Simulation summary

TASK run on interstitial H near the interface of nitrided SiO2 on the polar faces of 4H-SiC, 4.7 Å into the 4H-SiC from interface 2, the C face, (000-1), of 4H-SiC against nitrided SiO2, bonded to 1 C at charge +1, bonded to 4 Si at charge -1 (remark: one site in one model; a metastable level in HSE06; its depth differs with its charge; the same calculation in HSE06 missed its lab check) finished: defect level (0/-1) above E_V of 4H-SiC = 0.82 eV